Calculated properties

r²SCAN run on Mn3As in Cmcm, (010) surface finished: work function = 3.57 eV
r²SCAN run on MnCo4Sn6 in Cm (remark: the magnetic order is undecided) finished: net moment = 0.00 μB/atom
r²SCAN run on MnScO3 in P63cm finished: energy of formation = -2.99 eV/atom
r²SCAN run on Hf3Co4Si4 in Immm, no spin finished: computed band gap = 0.00 eV
r²SCAN run on cubic PdAl₂(311) slab in Fm3̄m finished: surface energy = 1.33 J/m2
r²SCAN run on orthorhombic Ti₂Ta₃B₆ in Amm2 finished: volume = 10.4 Å³/atom
r²SCAN run on Cr2Rh3 in Cmcm finished: bulk modulus = 196 GPa
r²SCAN run on Hf3Zn5 in Cmcm, (113) surface finished: surface energy = 1.87 J/m2
HSE06 run on tetragonal AlPS₄ in P4̄2c finished: computed band gap = 3.73 eV
r2SCAN+rVV10 run on tetragonal AgGaGeTe₄ in I4̄ finished: volume = 30.8 Å³/atom
r²SCAN run on BaPtGe in P213, (110) surface finished: work function = 2.22 eV
r2SCAN+rVV10 run on orthorhombic LuRhGe in Pnma finished: density = 11.03 g/cm³, energy above competing phases = -40 meV/atom, cohesive energy = 5.88 eV/atom, states at Fermi level = 0.34 per eV per atom